DFT results

Within PBEsol on HSE06 geometries, Ba on Hf's site next to W on Hf's site in monoclinic HfO2 [P21/c] (charge -2, spin 1, about C1 symmetry, nucleus: Hf with 7 O at 2.06 to 2.27 Å, 3.41 Å from the atom with the most spin) is found to have a spin-up minus spin-down electron count in the atom's Voronoi cell of 0.007 electrons.
Within HSE06, the Cl_C–Sc_Si pair in 4H-SiC (4H polytype, charge -1, spin 1/2, on the hexagonal site of C and the quasi-cubic site of Si, about C1 symmetry, nucleus: Sc with 3 C at 2.06 to 2.14 Å and 1 Cl at 2.33 Å, part of the defect, 3.7 Å from the atom with the most spin) is found to have a spin-up minus spin-down electron count in the atom's Voronoi cell of 0.007 electrons and a d-projected spin magnetization within the atom's PAW sphere of 0.005 electrons.